DFT results

formula & symmetry & case & method & result \\
\hline
platinum diselenide & - & 2D slab, two layers, parallel, Se over a deeper Se & PBE+D3(BJ) & interlayer binding energy E$_b$ of the two sheets 0.577 J m-2 \\
L10 NiFe & P4/mmm, tetragonal & - & SevenNet-0 (machine-learned potential) & formation energy from the elements -0.1 eV atom⁻¹ \\